Calculated properties

gaseous Zn(tBu)2, name: bis(tert-butyl)zinc | G0W0@ωB97X-D3(BJ)//ωB97X-D3(BJ) | binding energy of occupied level 1 counted down from the HOMO, degenerate levels counted once 8.0 eV
gaseous RhF6, name: rhodium hexafluoride | G0W0@ωB97X-D3(BJ)//ωB97X-D3(BJ) (remark: not checked against measurements) | binding energy of occupied level 1 counted down from the HOMO, degenerate levels counted once 14.8 eV | binding energy of occupied level 2 counted down from the HOMO, degenerate levels counted once 15.4 eV | binding energy of occupied level 3 counted down from the HOMO, degenerate levels counted once 15.8 eV | binding energy of occupied level 4 counted down from the HOMO, degenerate levels counted once 16.2 eV | binding energy of occupied level 5 counted down from the HOMO, degenerate levels counted once 16.8 eV | binding energy of occupied level 6 counted down from the HOMO, degenerate levels counted once 17.2 eV
gaseous ZrH2Cl2, name: dichlorodihydridozirconium | G0W0@ωB97X-D3(BJ)//ωB97X-D3(BJ) (remark: not checked against measurements) | binding energy of occupied level 1 counted down from the HOMO, degenerate levels counted once 11.3 eV | binding energy of occupied level 2 counted down from the HOMO, degenerate levels counted once 11.6 eV | binding energy of occupied level 3 counted down from the HOMO, degenerate levels counted once 12.4 eV | binding energy of occupied level 4 counted down from the HOMO, degenerate levels counted once 12.7 eV | binding energy of occupied level 5 counted down from the HOMO, degenerate levels counted once 12.9 eV | binding energy of occupied level 6 counted down from the HOMO, degenerate levels counted once 13.4 eV
gaseous V(NEtMe), name: (ethylmethylamido)vanadium | G0W0@ωB97X-D3(BJ)//ωB97X-D3(BJ) (remark: not checked against measurements) | binding energy of occupied level 1 counted down from the HOMO, degenerate levels counted once 6.3 eV | binding energy of occupied level 2 counted down from the HOMO, degenerate levels counted once 7.2 eV | binding energy of occupied level 3 counted down from the HOMO, degenerate levels counted once 7.5 eV | binding energy of occupied level 4 counted down from the HOMO, degenerate levels counted once 8.1 eV | binding energy of occupied level 5 counted down from the HOMO, degenerate levels counted once 10.9 eV | binding energy of occupied level 6 counted down from the HOMO, degenerate levels counted once 12.3 eV
gaseous Rh(iPr-amd)(CO), name: carbonyl(N,N'-diisopropylacetamidinato)rhodium | G0W0@ωB97X-D3(BJ)//ωB97X-D3(BJ) (remark: not checked against measurements) | binding energy of occupied level 1 counted down from the HOMO, degenerate levels counted once 7.1 eV | binding energy of occupied level 2 counted down from the HOMO, degenerate levels counted once 7.1 eV | binding energy of occupied level 3 counted down from the HOMO, degenerate levels counted once 7.9 eV | binding energy of occupied level 4 counted down from the HOMO, degenerate levels counted once 8.8 eV | binding energy of occupied level 5 counted down from the HOMO, degenerate levels counted once 8.9 eV | binding energy of occupied level 6 counted down from the HOMO, degenerate levels counted once 10.2 eV
gaseous Se(SiH3)2, name: bis(silyl)selenium | G0W0@ωB97X-D3(BJ)//ωB97X-D3(BJ) | binding energy of occupied level 1 counted down from the HOMO, degenerate levels counted once 9.3 eV | binding energy of occupied level 2 counted down from the HOMO, degenerate levels counted once 11.0 eV | binding energy of occupied level 3 counted down from the HOMO, degenerate levels counted once 11.5 eV | binding energy of occupied level 4 counted down from the HOMO, degenerate levels counted once 12.8 eV | binding energy of occupied level 5 counted down from the HOMO, degenerate levels counted once 13.4 eV | binding energy of occupied level 6 counted down from the HOMO, degenerate levels counted once 17.6 eV
gaseous SiMe3I, name: iodotrimethylsilane | G0W0@ωB97X-D3(BJ)//ωB97X-D3(BJ) | binding energy of occupied level 1 counted down from the HOMO, degenerate levels counted once 9.5 eV | binding energy of occupied level 2 counted down from the HOMO, degenerate levels counted once 10.9 eV | binding energy of occupied level 3 counted down from the HOMO, degenerate levels counted once 11.6 eV | binding energy of occupied level 4 counted down from the HOMO, degenerate levels counted once 13.9 eV | binding energy of occupied level 5 counted down from the HOMO, degenerate levels counted once 14.3 eV | binding energy of occupied level 6 counted down from the HOMO, degenerate levels counted once 14.8 eV
gaseous W(NH2)3, name: triamidotungsten | G0W0@ωB97X-D3(BJ)//ωB97X-D3(BJ) (remark: not checked against measurements) | binding energy of occupied level 1 counted down from the HOMO, degenerate levels counted once 7.3 eV | binding energy of occupied level 2 counted down from the HOMO, degenerate levels counted once 8.0 eV | binding energy of occupied level 3 counted down from the HOMO, degenerate levels counted once 8.8 eV | binding energy of occupied level 4 counted down from the HOMO, degenerate levels counted once 9.9 eV | binding energy of occupied level 5 counted down from the HOMO, degenerate levels counted once 12.9 eV | binding energy of occupied level 6 counted down from the HOMO, degenerate levels counted once 13.2 eV
gaseous CF3O, name: trifluoromethoxy radical | G0W0@ωB97X-D3(BJ)//ωB97X-D3(BJ) (remark: not checked against measurements) | binding energy of occupied level 1 counted down from the HOMO, degenerate levels counted once 14.0 eV | binding energy of occupied level 2 counted down from the HOMO, degenerate levels counted once 14.8 eV | binding energy of occupied level 3 counted down from the HOMO, degenerate levels counted once 16.1 eV | binding energy of occupied level 4 counted down from the HOMO, degenerate levels counted once 16.2 eV | binding energy of occupied level 5 counted down from the HOMO, degenerate levels counted once 16.9 eV | binding energy of occupied level 6 counted down from the HOMO, degenerate levels counted once 17.3 eV
gaseous TeH(SiMe3), name: hydrido(trimethylsilyl)tellurium | G0W0@ωB97X-D3(BJ)//ωB97X-D3(BJ) | binding energy of occupied level 1 counted down from the HOMO, degenerate levels counted once 8.1 eV
gaseous RuOCl2, name: dichlorooxoruthenium | G0W0@ωB97X-D3(BJ)//ωB97X-D3(BJ) (remark: not checked against measurements; a ground state's spin is unsure) | binding energy of occupied level 1 counted down from the HOMO, degenerate levels counted once 10.1 eV | binding energy of occupied level 2 counted down from the HOMO, degenerate levels counted once 10.3 eV | binding energy of occupied level 3 counted down from the HOMO, degenerate levels counted once 11.9 eV | binding energy of occupied level 4 counted down from the HOMO, degenerate levels counted once 12.5 eV | binding energy of occupied level 5 counted down from the HOMO, degenerate levels counted once 13.1 eV | binding energy of occupied level 6 counted down from the HOMO, degenerate levels counted once 13.1 eV
gaseous Co(vtms)(CO)(NO), name: carbonyl(nitrosyl)(vinyltrimethylsilane)cobalt | G0W0@ωB97X-D3(BJ)//ωB97X-D3(BJ) (remark: not checked against measurements; spin-contaminated) | binding energy of occupied level 1 counted down from the HOMO, degenerate levels counted once 8.0 eV | binding energy of occupied level 2 counted down from the HOMO, degenerate levels counted once 8.0 eV | binding energy of occupied level 3 counted down from the HOMO, degenerate levels counted once 8.3 eV | binding energy of occupied level 4 counted down from the HOMO, degenerate levels counted once 8.8 eV | binding energy of occupied level 5 counted down from the HOMO, degenerate levels counted once 8.9 eV | binding energy of occupied level 6 counted down from the HOMO, degenerate levels counted once 9.1 eV
gaseous WF5(OiPr), name: pentafluoro(isopropoxo)tungsten | G0W0@ωB97X-D3(BJ)//ωB97X-D3(BJ) (remark: not checked against measurements) | binding energy of occupied level 1 counted down from the HOMO, degenerate levels counted once 12.5 eV | binding energy of occupied level 2 counted down from the HOMO, degenerate levels counted once 14.0 eV | binding energy of occupied level 3 counted down from the HOMO, degenerate levels counted once 14.1 eV | binding energy of occupied level 4 counted down from the HOMO, degenerate levels counted once 14.5 eV | binding energy of occupied level 5 counted down from the HOMO, degenerate levels counted once 14.5 eV | binding energy of occupied level 6 counted down from the HOMO, degenerate levels counted once 14.6 eV
gaseous Ru(EtCp)(dmpd), name: (2,4-dimethylpentadienyl)(ethylcyclopentadienyl)ruthenium (DER) | G0W0@ωB97X-D3(BJ)//ωB97X-D3(BJ) (remark: not checked against measurements) | binding energy of occupied level 1 counted down from the HOMO, degenerate levels counted once 7.2 eV | binding energy of occupied level 2 counted down from the HOMO, degenerate levels counted once 7.2 eV | binding energy of occupied level 3 counted down from the HOMO, degenerate levels counted once 8.0 eV | binding energy of occupied level 4 counted down from the HOMO, degenerate levels counted once 8.1 eV | binding energy of occupied level 5 counted down from the HOMO, degenerate levels counted once 8.3 eV | binding energy of occupied level 6 counted down from the HOMO, degenerate levels counted once 9.6 eV
gaseous W(OH)3, name: trihydroxotungsten | G0W0@ωB97X-D3(BJ)//ωB97X-D3(BJ) (remark: not checked against measurements; a ground state's spin is unsure) | binding energy of occupied level 1 counted down from the HOMO, degenerate levels counted once 7.7 eV | binding energy of occupied level 2 counted down from the HOMO, degenerate levels counted once 8.8 eV | binding energy of occupied level 3 counted down from the HOMO, degenerate levels counted once 11.6 eV | binding energy of occupied level 4 counted down from the HOMO, degenerate levels counted once 12.0 eV | binding energy of occupied level 5 counted down from the HOMO, degenerate levels counted once 12.9 eV | binding energy of occupied level 6 counted down from the HOMO, degenerate levels counted once 13.3 eV
gaseous MoCp(OMe)2, name: (cyclopentadienyl)dimethoxomolybdenum | G0W0@ωB97X-D3(BJ)//ωB97X-D3(BJ) (remark: not checked against measurements) | binding energy of occupied level 1 counted down from the HOMO, degenerate levels counted once 6.1 eV | binding energy of occupied level 2 counted down from the HOMO, degenerate levels counted once 6.2 eV | binding energy of occupied level 3 counted down from the HOMO, degenerate levels counted once 6.5 eV | binding energy of occupied level 4 counted down from the HOMO, degenerate levels counted once 9.5 eV | binding energy of occupied level 5 counted down from the HOMO, degenerate levels counted once 9.7 eV | binding energy of occupied level 6 counted down from the HOMO, degenerate levels counted once 9.9 eV
gaseous Sc(SiH3)Cl2, name: dichloro(silyl)scandium | G0W0@ωB97X-D3(BJ)//ωB97X-D3(BJ) (remark: not checked against measurements) | binding energy of occupied level 1 counted down from the HOMO, degenerate levels counted once 9.3 eV | binding energy of occupied level 2 counted down from the HOMO, degenerate levels counted once 12.0 eV | binding energy of occupied level 3 counted down from the HOMO, degenerate levels counted once 12.3 eV | binding energy of occupied level 4 counted down from the HOMO, degenerate levels counted once 12.3 eV | binding energy of occupied level 5 counted down from the HOMO, degenerate levels counted once 12.3 eV | binding energy of occupied level 6 counted down from the HOMO, degenerate levels counted once 12.7 eV
gaseous GaH2(NHtBu), name: (tert-butylamido)dihydridogallium | G0W0@ωB97X-D3(BJ)//ωB97X-D3(BJ) | binding energy of occupied level 1 counted down from the HOMO, degenerate levels counted once 8.9 eV
gaseous GaH2(NMe2), name: (dimethylamido)dihydridogallium | G0W0@ωB97X-D3(BJ)//ωB97X-D3(BJ) | binding energy of occupied level 1 counted down from the HOMO, degenerate levels counted once 8.6 eV
gaseous OsBr2, name: osmium dibromide | G0W0@ωB97X-D3(BJ)//ωB97X-D3(BJ) (remark: not checked against measurements) | binding energy of occupied level 1 counted down from the HOMO, degenerate levels counted once 8.9 eV | binding energy of occupied level 2 counted down from the HOMO, degenerate levels counted once 9.8 eV | binding energy of occupied level 3 counted down from the HOMO, degenerate levels counted once 10.9 eV | binding energy of occupied level 4 counted down from the HOMO, degenerate levels counted once 10.9 eV | binding energy of occupied level 5 counted down from the HOMO, degenerate levels counted once 11.5 eV | binding energy of occupied level 6 counted down from the HOMO, degenerate levels counted once 11.7 eV
gaseous MoO2(OEt), name: ethoxodioxomolybdenum | G0W0@ωB97X-D3(BJ)//ωB97X-D3(BJ) (remark: not checked against measurements) | binding energy of occupied level 1 counted down from the HOMO, degenerate levels counted once 9.0 eV | binding energy of occupied level 2 counted down from the HOMO, degenerate levels counted once 11.2 eV | binding energy of occupied level 3 counted down from the HOMO, degenerate levels counted once 11.5 eV | binding energy of occupied level 4 counted down from the HOMO, degenerate levels counted once 12.2 eV | binding energy of occupied level 5 counted down from the HOMO, degenerate levels counted once 12.5 eV | binding energy of occupied level 6 counted down from the HOMO, degenerate levels counted once 12.8 eV
gaseous SnMe(OH)3, name: trihydroxo(methyl)tin | G0W0@ωB97X-D3(BJ)//ωB97X-D3(BJ) | binding energy of occupied level 1 counted down from the HOMO, degenerate levels counted once 11.1 eV
gaseous Co(EtCp)(OH), name: (ethylcyclopentadienyl)(hydroxo)cobalt | G0W0@ωB97X-D3(BJ)//ωB97X-D3(BJ) (remark: not checked against measurements) | binding energy of occupied level 1 counted down from the HOMO, degenerate levels counted once 8.1 eV | binding energy of occupied level 2 counted down from the HOMO, degenerate levels counted once 8.3 eV | binding energy of occupied level 3 counted down from the HOMO, degenerate levels counted once 8.9 eV | binding energy of occupied level 4 counted down from the HOMO, degenerate levels counted once 9.0 eV | binding energy of occupied level 5 counted down from the HOMO, degenerate levels counted once 9.2 eV | binding energy of occupied level 6 counted down from the HOMO, degenerate levels counted once 10.0 eV